Calculations on YIn2BiSeS3 [No. 6] with r2SCAN meta-GGA (remark: doubtful: the cells may differ in a second way, such as a distortion that only some of them made, so their differences needn't come from the stated change) yield an average ε_∞ of 9.803.
Calculations on HfSnO4 [Cmmm] with DFT (PBEsol) yield an average ε_∞ of 4.611 and a polarization-averaged long-wavelength refractive index of 2.147.
With r2SCAN meta-GGA, we obtain for SrAgO2 [No. 12] (uniaxial strain ε = +2.4% along [001]) (remark: doubtful) an average ε_∞ of 9.069 and a polarization-averaged long-wavelength refractive index of 3.011.
With DFT (PBEsol), we obtain for ordered Mg0.4Cd0.4Zn0.2Te [No. 160] (remark: doubtful) an average ε_∞ of 7.506 and a polarization-averaged long-wavelength refractive index of 2.740.
Calculations on NaTlS3 [No. 8] with r2SCAN meta-GGA yield an average ε_∞ of 5.797 and a polarization-averaged long-wavelength refractive index of 2.408.
Calculations on Rb3K3OTe2 [No. 42] with r2SCAN meta-GGA yield an average ε_∞ of 3.830 and a polarization-averaged long-wavelength refractive index of 1.957.
With r2SCAN meta-GGA, we obtain for Na2TiF6 [P-62m] (on the lattice of Na2ZrF6) an average ε_∞ of 2.577, a polarization-averaged long-wavelength refractive index of 1.605 and a double refraction (n_e − n_o) of 0.141. Experimentally, unstrained Na2TiF6 (P321) has a refractive index of 1.412 (at 589 nm, least principal value).
With r2SCAN meta-GGA, we obtain for ordered Cs1.5Rb0.5AuP [No. 6] (+3% biaxial strain in (001), no Poisson relaxation) (remark: doubtful) an average ε_∞ of 6.052 and a polarization-averaged long-wavelength refractive index of 2.460.